Simulation summary

Sr2FeO3I (I4mm) was studied in r2SCAN+U+rVV10, where its density equals 4.96 g/cm³ and its energy above competing phases equals 51 meV/atom.

Within r2SCAN+rVV10, RbNb3S6 (P-62m) is found to have a density of 3.77 g/cm³, a cohesive energy of 5.36 eV/atom and a states at Fermi level of 0.53 per eV per atom.

Within DFT-r2SCAN, Li2RhCd (F-43m) is found to have a density of 6.22 g/cm³, a cohesive energy of 2.62 eV/atom and a states at Fermi level of 0.24 per eV per atom.

Sr2Cu3O4Br2 (I4/mmm) was studied in DFT-PBE, where its density equals 4.65 g/cm³, its energy above competing phases equals 9 meV/atom, its cohesive energy equals 4.07 eV/atom and its states at Fermi level equals 0.27 per eV per atom.

BaNiP2 (Cmcm) was studied in DFT-r2SCAN, where its density equals 4.32 g/cm³, its energy above competing phases equals 11 meV/atom and its cohesive energy equals 4.29 eV/atom.

CsLiMoO4 (I-4) was studied in DFT-r2SCAN, where its density equals 3.27 g/cm³ and its cohesive energy equals 5.01 eV/atom.

Within DFT-r2SCAN, Ta6Ni7Ir2Pt5 (C2/m) is found to have a density of 16.74 g/cm³, a cohesive energy of 6.69 eV/atom and a states at Fermi level of 0.42 per eV per atom.

Si(CN)Cl3 (R3m) was studied in r2SCAN+D4, where its density equals 1.66 g/cm³ and its energy above competing phases equals 340 meV/atom.

NaFeO2 (C2/c) was studied in r2SCAN+U, where its density equals 4.41 g/cm³. In the lab, NaFeO2 (phase not stated) shows a density of 4.05 g/cm³.

RbVTcO5 (C2/c) was studied in r2SCAN+U, where its density equals 4.60 g/cm³ and its energy above competing phases equals 55 meV/atom.

Within DFT-r2SCAN, CaCuAsF (P4/nmm) is found to have a density of 5.02 g/cm³, an energy above competing phases of 30 meV/atom, a cohesive energy of 4.35 eV/atom and a states at Fermi level of 0.32 per eV per atom.

CaHgSi (P63/mmc) was studied in r2SCAN+rVV10, where its density equals 6.46 g/cm³, its energy above competing phases equals 40 meV/atom, its cohesive energy equals 3.05 eV/atom and its states at Fermi level equals 0.15 per eV per atom.

Within r2SCAN+rVV10, Rb2AgVS4 (Fddd) is found to have a density of 3.46 g/cm³, an energy above competing phases of -29 meV/atom and a cohesive energy of 3.88 eV/atom.

LaIrPtSnGe (P4/nmm) was studied in DFT-PBE, where its density equals 11.47 g/cm³, its energy above competing phases equals -26 meV/atom, its cohesive energy equals 5.67 eV/atom and its states at Fermi level equals 0.42 per eV per atom.

Within DFT-r2SCAN, kuramite Cu3SnS4 is found to have a density of 4.73 g/cm³, a cohesive energy of 3.77 eV/atom and a states at Fermi level of 0.483 per eV per atom. Experiment gives it a density of 4.56 g/cm³ (kuramite).

Ag2Se (P4212) was studied in r2SCAN+D4, where its density equals 7.25 g/cm³ and its energy above competing phases equals 31 meV/atom. In experiments on Ag2Se (P212121), the density is 8.216 g/cm³ (288 K).

Within DFT-r2SCAN, B2O3 (C2) is found to have a density of 1.74 g/cm³ and a cohesive energy of 6.69 eV/atom. When B2O3 (amorphous, vitreous) is measured, the density is 1.81 g/cm³. When B2O3 (phase not stated) is measured, the cohesive energy is 3145.7 kJ/mol (298.15 K, enthalpy of atomisation at 298 K).

Within DFT-PBE, DyIrSb (Pnma) is found to have a density of 12.30 g/cm³, an energy above competing phases of -25 meV/atom and a states at Fermi level of 0.50 per eV per atom.

Within DFT-PBE, MgHfO3 (R-3) is found to have a density of 7.06 g/cm³, an energy above competing phases of 37 meV/atom and a cohesive energy of 6.57 eV/atom.

YSc2B6 (P6/mmm) was studied in DFT-r2SCAN, where its density equals 4.20 g/cm³, its cohesive energy equals 6.28 eV/atom and its states at Fermi level equals 0.284 per eV per atom.

Sr2ScF7 (P21/c) was studied in DFT-r2SCAN, where its density equals 4.31 g/cm³, its energy above competing phases equals -28 meV/atom and its cohesive energy equals 5.65 eV/atom.

Within rev-vdW-DF2, DyI3 (P63/mcm) is found to have a density of 5.24 g/cm³ and an energy above competing phases of 48 meV/atom.

Ba2TiMoO6 (I4/mmm) was studied in r2SCAN+U, where its density equals 6.47 g/cm³.

AsHF6 (Cm) was studied in r2SCAN+D4, where its density equals 3.23 g/cm³.

LaF3 (Pmmn) was studied in DFT-r2SCAN, where its density equals 6.41 g/cm³ and its cohesive energy equals 6.06 eV/atom. When LaF3 (P-3c1) is measured, the density is 5.94 g/cm³ (given as specific gravity) and the cohesive energy is 6.13 eV per atom (heats of formation).

Within DFT-r2SCAN, Tl4WO5 (I-4) is found to have a density of 7.28 g/cm³, an energy above competing phases of 87 meV/atom and a cohesive energy of 4.40 eV/atom.

Within DFT-r2SCAN, TlAgS (Pnma) is found to have a density of 7.84 g/cm³, an energy above competing phases of 13 meV/atom and a cohesive energy of 2.92 eV/atom.

PbV2O6 (C2/m) was studied in r2SCAN+rVV10, where its density equals 5.45 g/cm³, its energy above competing phases equals 12 meV/atom and its cohesive energy equals 5.67 eV/atom. Measurements on PbV2O6 (Pnma) find a density of 5.88 g/cm³.

ScCoH6 (R-3m) was studied in DFT-r2SCAN, where its density equals 3.43 g/cm³, its energy above competing phases equals 83 meV/atom and its cohesive energy equals 3.06 eV/atom.

LiFe6PdN2 (P4/mmm) was studied in DFT-r2SCAN, where its density equals 7.13 g/cm³, its energy above competing phases equals 40 meV/atom, its cohesive energy equals 4.49 eV/atom and its states at Fermi level equals 0.40 per eV per atom.

Within r2SCAN+rVV10, VTcI6 (P42/m) is found to have a density of 5.28 g/cm³, an energy above competing phases of 16 meV/atom and a cohesive energy of 3.01 eV/atom.

Within r2SCAN+rVV10, KSnSbI6 (P312) is found to have a density of 4.33 g/cm³, an energy above competing phases of 36 meV/atom and a cohesive energy of 2.45 eV/atom.